PBEsol+DMFT gives BaLuCuAlO5 [P4mm] (on the lattice of BaLuCuFeO5) a largest lasting magnetic moment of any d shell in the paramagnetic regime of 0.763 Bohr magnetons and a max. d-shell μ_inst of 0.912 Bohr magnetons.
PBEsol+DMFT predicts that tetragonal RuPt₃Al₄ intermetallic [P4/mmm] has a largest lasting magnetic moment of any d shell in the paramagnetic regime of 0.049 Bohr magnetons, a max. d-shell μ_inst of 1.357 Bohr magnetons and a quasiparticle mass enhancement of 1.035.
PBEsol+DMFT predicts that tetragonal RhCo₂Ir₂Al₅ intermetallic [P4/mmm] has a largest lasting magnetic moment of any d shell in the paramagnetic regime of 0.246 Bohr magnetons, a max. d-shell μ_inst of 1.349 Bohr magnetons and a quasiparticle mass enhancement of 1.446.
PBEsol+DMFT predicts that trigonal Cr₂S₃Se [P3m1] ((0001) biaxial strain, ε = -0.5%) has a largest lasting magnetic moment of any d shell in the paramagnetic regime of 0.076 Bohr magnetons and a max. d-shell μ_inst of 1.945 Bohr magnetons.
PBEsol+DMFT gives LiScNiSi [F-43m] a largest lasting magnetic moment of any d shell in the paramagnetic regime of 0.000 Bohr magnetons and a max. d-shell μ_inst of 0.997 Bohr magnetons.
PBEsol+DMFT gives orthorhombic manganese aluminum silicide MnAlSi [Pnma] a largest lasting magnetic moment of any d shell in the paramagnetic regime of 0.081 Bohr magnetons and a max. d-shell μ_inst of 1.724 Bohr magnetons.
PBEsol+DMFT gives tetragonal ScTi₂Cr₃ intermetallic [P4/mmm] ((001)-plane biaxial strain: +3.6%, cell clamped out of plane) a largest lasting magnetic moment of any d shell in the paramagnetic regime of 3.052 Bohr magnetons and a max. d-shell μ_inst of 3.401 Bohr magnetons.
PBEsol+DMFT gives cubic MgZrNi₂ intermetallic [Fm3̄m] a largest lasting magnetic moment of any d shell in the paramagnetic regime of 0.089 Bohr magnetons, a max. d-shell μ_inst of 0.993 Bohr magnetons and a quasiparticle mass enhancement of 1.236.
PBEsol+DMFT gives tetragonal Nb₄W₅ intermetallic [I4/mmm] (under uniaxial strain of +3.6% in the [110] direction) a largest lasting magnetic moment of any d shell in the paramagnetic regime of 0.066 Bohr magnetons, a max. d-shell μ_inst of 1.715 Bohr magnetons and a quasiparticle mass enhancement of 1.043.
PBEsol+DMFT predicts that trigonal CuSiF₆ [P3̄1c] (same cell size and shape as CuGeF₆) has a largest lasting magnetic moment of any d shell in the paramagnetic regime of 0.968 Bohr magnetons and a max. d-shell μ_inst of 0.984 Bohr magnetons.
PBEsol+DMFT gives Fe5SnAl4 [P4/mmm] a largest lasting magnetic moment of any d shell in the paramagnetic regime of 0.633 Bohr magnetons, a max. d-shell μ_inst of 1.754 Bohr magnetons and a quasiparticle mass enhancement of 1.709.
PBEsol+DMFT predicts that CaFeSb2 [P4/nmm] has a largest lasting magnetic moment of any d shell in the paramagnetic regime of 1.027 Bohr magnetons, a max. d-shell μ_inst of 2.002 Bohr magnetons and a quasiparticle mass enhancement of 1.893.
PBEsol+DMFT gives tetragonal calcium ruthenium carbide CaRuC [P4/nmm] (external pressure of 4.5 GPa) a largest lasting magnetic moment of any d shell in the paramagnetic regime of 0.039 Bohr magnetons, a max. d-shell μ_inst of 1.486 Bohr magnetons and a quasiparticle mass enhancement of 1.050.
PBEsol+DMFT gives tetragonal calcium lutetium cobalt phosphide Ca₂LuCo₇P₃ [I4̄m2] a largest lasting magnetic moment of any d shell in the paramagnetic regime of 0.812 Bohr magnetons, a max. d-shell μ_inst of 1.548 Bohr magnetons and a quasiparticle mass enhancement of 1.875.
PBEsol+DMFT predicts that Rh2ZnNiBi8 [I4/mmm] has a largest lasting magnetic moment of any d shell in the paramagnetic regime of 0.053 Bohr magnetons, a max. d-shell μ_inst of 1.124 Bohr magnetons and a quasiparticle mass enhancement of 1.076.
PBEsol+DMFT predicts that tetragonal TiCo₄Al₃ intermetallic [I4/mmm] (external pressure of 12 GPa) has a largest lasting magnetic moment of any d shell in the paramagnetic regime of 0.214 Bohr magnetons, a max. d-shell μ_inst of 1.581 Bohr magnetons and a quasiparticle mass enhancement of 1.434.